compound  system  theory  remark  result
w-Al0.67Sc0.33N:Ga with Ga at 16.7% of cation sites  stress-free, one quasi-random Al24Sc16Ga8N48 cell  r²SCAN+rVV10  -  effective coordination number of N 3.8; average bond length of N 1.956 Å
hexagonal boron nitride  H–H defect pair (H_{i}–H_{i}), at the measured lattice, charge 0, nearly C2h symmetry, local vibrational mode: the only one, mainly a stretch of H-H  DFT (PBEsol)  -  ω_harm 4193 cm⁻¹
gas-phase dissociative ionization e⁻ + InMe2(dmp) → InMe(dmp) + CH3⁺ + 2 e⁻  dmp: 3-dimethylaminopropyl  r²SCAN-D4//ωB97X-D3(BJ)  not checked against measurements  0 K thermochemical threshold energy 12.66 eV
slab model of the tetragonal Hf0.5Zr0.5O2 (101) surface (P42/nmc, free-standing, 5 cation layers)  indexed on a 3.6 × 3.6 × 5.2 Å cell, Hf and Zr in alternate planes, with 4 H2O taken up on each face per 45 Å² cell  r²SCAN+rVV10  not checked against measurements; it may have no barrier to the lower form; sensitive to the arrangement of H; only metastable  absolute vacuum-level difference between the two surfaces 0.03 eV; ionisation energy minus that of the adsorbate-free film (taken from the bulk valence band edge, mean of both sides) -1.86 eV